DFT-PBEsol predicts that C7Si5 [C2] (remark: without LO-TO splitting) has a highest phonon wavenumber at q = 0 (without LO–TO splitting) of 961 cm-1.
MACE-MPA-0 (machine-learned potential) predicts that Ag5AsInO6 [P312] has a ΔE_f of -0.8 eV/atom.
DFT-PBEsol gives C3Hf3N4Nb4 [Cm] (uniaxial strain ε = +0.5% along [010]) an atomic volume of 11 Å³/atom.
MACE-MPA-0 (machine-learned potential) gives Li2ZnO2 [P21/c] a compression modulus of 71 GPa.